{"compound": "PaSrO₂N", "space_group": "I4/mcm, No. 140", "method": "r2SCAN meta-GGA", "m_e* [m₀]": 6.30}
{"compound": "Pu₃TeBr₇", "space_group": "P3m1, No. 156", "method": "r2SCAN+rVV10", "m_e* [m₀]": 23.00}
{"compound": "InRbFr₂F₆", "space_group": "Fm-3m, No. 225", "method": "r2SCAN meta-GGA", "m_e* [m₀]": 0.45}
{"compound": "BiCe₃Rb₄S₈", "space_group": "R-3m, No. 166", "method": "r2SCAN+rVV10", "m_e* [m₀]": 11.00}
{"compound": "SnMgRbCs", "space_group": "Amm2, No. 38", "method": "r2SCAN meta-GGA", "m_e* [m₀]": 0.29}
{"compound": "W₃Nd₂O₁₂", "space_group": "C2/c, No. 15", "method": "r2SCAN meta-GGA", "m_e* [m₀]": 2.00}
{"compound": "ZnHfS₃O₁₂", "space_group": "R3c, No. 161", "method": "r2SCAN meta-GGA", "m_e* [m₀]": 3.80}
{"compound": "TlCdAsBr6", "space_group": "P312", "method": "r2SCAN+rVV10", "m_e* [m₀]": 0.95}
{"compound": "TiSiTe₆", "space_group": "C2/m, No. 12", "method": "r2SCAN+rVV10", "m_e* [m₀]": 0.42}
{"compound": "NbNa₂O₃F", "space_group": "P4/nmm, No. 129", "method": "r2SCAN meta-GGA", "m_e* [m₀]": 0.47}
{"compound": "VLaSrO₄", "space_group": "I4mm, No. 107", "method": "r2SCAN+U", "m_e* [m₀]": 0.84}
{"compound": "KAg2SbBr6", "space_group": "R3", "method": "r2SCAN+rVV10", "m_e* [m₀]": 1.10}